[WC] TaCu (11-20) surface in R-3m, No. 166, t_film = 6.9 Å (remark: doubtful: it includes the strain energy of another functional's geometry): surface energy = 2.16 J/m2
[PBEsol] demicheleite-(Br) (bismuth sulfobromide): calculated widest gap near the Fermi level = 1.863 eV, calculated gap between filled and empty levels = 1.863 eV; vs experiment: band gap = 1.88 eV (SbSI type)